Calculations on the reaction N-H* + RuCp2 → N-Ru(C5H5)* + CpH (RuCp2 = bis(cyclopentadienyl)ruthenium) on (101) face of α-cristobalite (SiO2) bearing 4.9 NH2 groups per square nanometer (surface cell area 1.63 nm²) with HSE06-D3(BJ)//r2SCAN+rVV10 (remark: not checked against measurements; the slab has a lower form; the surface is metastable, as it has a lower form) yield a reaction energy from the separated reactants to the adsorbed products of 1.19 eV, a ΔEr for non-interacting reactants going to non-interacting products of 2.27 eV and a gaseous product desorption energy of 1.08 eV.
With optB88-vdW//r2SCAN+rVV10, we obtain for the reaction Ir(MeCp)(chd) → Ir(MeCp)* + chd* (Ir(MeCp)(chd) = (1,3-cyclohexadiene)(methylcyclopentadienyl)iridium) on Ru (0001), bare (surface cell area 1.01 nm²) (remark: not checked against measurements) a reaction energy from the separated reactants to the adsorbed products, with the surface annealed of -3.70 eV.